We ran r²SCAN+D3(BJ) on a 2D slab of MgBi2F12 (#2) (2 layers thick) and found that its VBM depth below vacuum is 11.07 eV.